Calculated properties

crystal  symmetry  system  method  remark  net spin magnetic moment per cell [μ_B]  largest atomic spin magnetic moment [μ_B]
cubic antiperovskite Ca₃GeO  Pm-3m  substitutional C impurity at the O site (C(O)), 25% C  AM05  doubtful: the moment doesn't fit the electron count, so bands are partly filled on this k-mesh  0.888  0.219